Simulation summary

compound & system & theory & remark & result \\
\hline
HfO$_{2}$ (polar orthorhombic Pca2₁) doped with Gd on 12.5% of the cation sublattice and charge-balanced by vacancies on 3.12% of O sites & (001) film at 0% biaxial strain, one quasi-random Hf28Gd4O62 cell, single domain, axis 1 the long one and 3 along the polarization as counted from fluorite & LDA & not checked against measurements & substrate-clamped piezoelectric constant d$_{33}$,f in the out-of-plane direction -2.30 pm/V \\
Ir(111) with 25% of its top-layer atoms replaced by Pt & - & RPBE & the added element's arrangement is assumed & workfunction 5.3 eV \\
CH$_{3}$C(CH$_{3}$)NH* → CH$_{3}$C(CH$_{3}$)N* + H* on Mo(110) & - & r²SCAN+rVV10//rev-vdW-DF2 & not checked against measurements & energy of reaction with all species adsorbed separately -1.14 eV \\
silicon-doped SnO$_{2}$ (P42/mnm) with [Si_Sn] = 5.7×10²⁰ cm⁻³ (2.08% of that sublattice) & periodic array of neutral dopants, at the undoped r2SCAN lattice, no spin-orbit coupling & r2SCAN & not checked against measurements & calculated undoped band-gap energy E$_{g0}$ 1.787 eV; calculated gap between occupied and unoccupied bands of the doped supercell at the sampled k-points 1.669 eV \\
gaseous LaCl3 & name: lanthanum trichloride & CCSD(T)//ωB97X-D3(BJ) & not checked against measurements & adiabatic ionisation potential (AIP) 10.20 eV; EA_vert 1.41 eV; AEA 1.49 eV; negative-ion vertical detachment energy 1.62 eV \\
cleavage of hydrogen from surface-bound RuH$_{2}$, with RuH and H both staying adsorbed, on RuAl(100) terminated by aluminum & - & r²SCAN+rVV10//rev-vdW-DF2 & the same calculation in rev-vdW-DF2 missed its lab check & barrier height from the adsorbed reactant to the transition state 1.10 eV \\
rhombohedral Sb$_{2}$Te$_{3}$ & O$_\text{i}$ & DD-RSH-CAM & - & r$_{min}$(O–Te), charge state q = 0 1.93 Å; r$_{min}$(O–Sb), charge state q = -2 2.11 Å \\
amorphous In-Ga-Zn oxide (In:Ga:Zn = 3:1:1) & O atom (of a hydroxyl; neighbours In at 2.14 Å (which has 4 O), In at 2.25 Å (6 O), In at 2.40 Å (6 O); H at 0.990 Å; 0.99 Å from the defect) at interstitial H (charge +1; as a hydroxyl; nearest metals In at 2.6 Å, In at 2.7 Å, In at 2.8 Å, Ga at 2.8 Å and In at 3.0 Å) & LAK on r²SCAN geometries & such values missed their lab check; a learned potential made the glass & ¹⁷O quadrupolar coupling constant C_Q -4.96 MHz; asymmetry parameter η of the electric field gradient tensor 0.30 \\